DFT-LDA gives rhombohedral GaBSb<sub>2</sub> (No. 160) a formation energy of 0.28 eV/atom.